Calculated properties

4H-SnSe2 by HSE -> calculated energy gap 0.85 eV [measured: SnSe2 (CdI2 type (C6), P-3m1): band gap 1.0 eV (indirect)]